Calculated properties

[r²SCAN+rVV10] rhombohedral NaBiSe2 (R-3m): energy of formation = -0.86 eV/atom
[r²SCAN+rVV10] orthorhombic Ba5Tl2I2 (Cmce), (100) surface plane: surface energy = 0.24 J/m2
[r2SCAN meta-GGA] orthorhombic Hf3Pd4As4 (Immm), (010) surface plane: surface energy = 0.78 J/m2
[r2SCAN meta-GGA] cubic Ni3CdN (Pm-3m), (211) surface plane, spin-paired calculation: surface energy = 1.74 J/m2
[r2SCAN meta-GGA] ErZn12 (I4/mmm): energy of formation = -0.21 eV/atom
[RPBE] CuIn3 (P21/m), (001) surface (remark: relaxed again to a volume 10% larger than its try's): adsorption energy of COOH by RPBE = 0.23 eV, adsorption energy of HCOO by RPBE = -0.71 eV, adsorption energy of COOH less that of HCOO by RPBE = 0.933 eV
[HSE06 hybrid DFT] SrIn2P2 (P63/mmc): computed band gap = 0.97 eV
[r²SCAN+rVV10] cubic K3BiSe3 (P213), neutral Bi vacancy (V_Bi): change of the net moment by a vacancy = 1 μB
[r2SCAN meta-GGA] tetragonal Bi2O2Te (I4/mmm), (112) surface plane: adsorption energy of whole H2O in r2SCAN = -0.50 eV
[r²SCAN+rVV10] triclinic RuIrSb4C6O6F26 (P1) (remark: the magnetic order is undecided): net moment = 0.02 μB/atom
[r2SCAN meta-GGA] Y2AuTe (Cmcm): shear modulus = 33 GPa, Young's modulus = 85 GPa
[r2SCAN meta-GGA] wurtzite-derived Zn2SbN3 (Cmc21), (310) surface plane: surface energy = 1.57 J/m2
[the study of a defect in DD-RSH-CAM (with r²SCAN's lattice and size correction)] LaV3O9 (P21/m), Ba on La's site: defect's donor level by DD-RSH-CAM, below the conduction-band bottom = 3.97 eV, defect's acceptor level by DD-RSH-CAM, above the valence-band top = 2.11 eV, defect's deepest level by DD-RSH-CAM, from the nearer band edge = 2.11 eV
[r²SCAN+rVV10] tetragonal AgZn2InS4 (I-42m), neutral S vacancy (V_S): change of the net moment by a vacancy = 0.00 μB
[r²SCANh] monoclinic Lu6In5SbO18 (Cm): computed least direct gap = 2.38 eV, computed band gap with spin-orbit coupling = 2.06 eV, density = 8.28 g/cm³, energy above competing phases = 81 meV/atom
[r2SCAN meta-GGA] Cu2MnTe3 (Pmmn): bulk modulus = 21 GPa
[r2SCAN meta-GGA] tetragonal Sc4AsSe3 (I4/mmm): bulk modulus = 88 GPa
[r2SCAN meta-GGA] rhombohedral Hf2Ni3Si (R-3m): net moment = 0.00 μB/atom
[r²SCAN+rVV10, without spin-orbit coupling, over all directions] tetragonal CdBeSe2 (P-4m2): mean electron mass = 0.18 m_e
[r²SCAN, against HSE06's band edges] Ag2GeSeS2 (Cmc21), Co on Ag's site: defect's donor level, below the conduction-band bottom = 0.45 eV, defect's deepest level, from the nearer band edge = 0.45 eV
[r²SCAN+rVV10] Pb5Bi3 (Amm2): volume = 31.6 Å³/atom
[r2SCAN meta-GGA] orthorhombic SrPt3O6 (Cmmm): net moment = 0.00 μB/atom
[r2SCAN meta-GGA] triclinic As2Se5 (P-1): shear modulus = 4 GPa, Young's modulus = 9 GPa
[r2SCAN meta-GGA] tetragonal Ca2ScPt7As3 (I-4m2): density = 11.99 g/cm³, energy above competing phases = -16 meV/atom, cohesive energy = 5.36 eV/atom, states at Fermi level = 0.30 per eV per atom
[r²SCAN+rVV10] orthorhombic Sc10Ge3Sb3 (Amm2): net moment = 0.00 μB/atom
[r2SCAN meta-GGA] monoclinic PdV47N24 (Cm), (11-1) surface plane: surface energy = 2.65 J/m2
[r²SCAN+U] triclinic ordered W0.125Mo0.875P2O7 (P-1): bulk modulus = 60 GPa
[r2SCAN meta-GGA] WRh31 (Pm-3m): net moment = 0.00 μB/atom
[r2SCAN meta-GGA] Li3Cu13 (Amm2), (100) surface (remark: on the first side of (100), with the saddle 0.12 eV below the gas): barrier to splitting gaseous H2O in r2SCAN = 0.00 eV
[r2SCAN meta-GGA] monoclinic Ti2Si2O7 (C2/m): density = 3.61 g/cm³, energy above competing phases = 39 meV/atom, cohesive energy = 6.56 eV/atom
[r2SCAN meta-GGA] La2MgNi9 (R3m), (01-15) surface: surface energy = 1.57 J/m2
[r²SCAN+D4] Ta2Te (P4/nmm): barrier to sliding = 2.73 meV/Å², barrier to sliding, at the harder gap if there are two = 2.73 meV/Å²